DFT results

Task: estimate the VASP (PBEsol, Makov-Payne) result for HfO2 with a four-coordinated vacancy next to strontium under Δμ(O) = −2 eV conditions.
Answer: thermal depth of the first trapped electron 1.23 eV, relaxation energy E_rel of the first electron 1.03 eV and effective correlation energy U_eff 0.552 eV